Calculated properties

Calculations on a substitutionally disordered alloy of Nb0.5V0.5Pt2 (space group Immm) with r2SCAN meta-GGA yield an enthalpy of formation of -0.69 eV atom⁻¹.

Calculations on a substitutionally disordered alloy of Mn0.75Fe0.25Si (space group P213) with r2SCAN meta-GGA yield an enthalpy of formation of -0.31 eV atom⁻¹.

With r2SCAN+rVV10, we obtain for a substitutionally disordered alloy of Ta0.25Mo0.75Se2 (space group P63/mmc) an enthalpy of formation of -0.80 eV atom⁻¹.

Calculations on tetragonal zircon BiVO4 (space group I41/amd) with r2SCAN meta-GGA yield an enthalpy of formation of -2.12 eV atom⁻¹.